Calculated properties

[rev-vdW-DF2] single indium atom substituted into the ruthenium lattice 2.1 Å beneath the (0001) face: height of In above the clean surface's top atoms = -2.04 Å, displacement of In from the lattice site = 0.01 Å, distance from In to the nearest Ru = 2.69 Å, Bader charge of In = 0.56 e, largest displacement of a host atom = 0.12 Å
[rev-vdW-DF2] In in place of one Rh atom 3.7 Å below the Rh(100) surface: height of In above the clean surface's top atoms = -3.71 Å, displacement of In from the lattice site = 0.02 Å, distance from In to the nearest Rh = 2.75 Å, Bader charge of In = 0.70 e, largest displacement of a host atom = 0.09 Å
[rev-vdW-DF2] In in place of one Al atom in the top plane of the Al-terminated Al3Ta(110) surface: height of In above the clean surface's top atoms = 0.31 Å, displacement of In from the lattice site = 0.31 Å, distance from In to the nearest Al = 2.78 Å, distance from In to the nearest Ta = 3.00 Å, Bader charge of In = -0.50 e, largest displacement of a host atom = 0.05 Å